Calculated properties

According to HSE03, tetragonal Be1 Cl4 Cu2 (#121) (under 16 GPa) has a calculated VBM–CBM gap of 4.29 eV.
According to HSE06, MgVO3 (Cmcm) (+1.6% biaxial strain in the (100) plane) has a calculated VBM–CBM gap of 4.00 eV.
At the HISS level, GeSi4C5 (R3m) shows a calculated VBM–CBM gap of 2.53 eV.
According to vdW-DF-cx, tetragonal Ag8 Ge1 (#139) has a calculated VBM–CBM gap of 0.00 eV.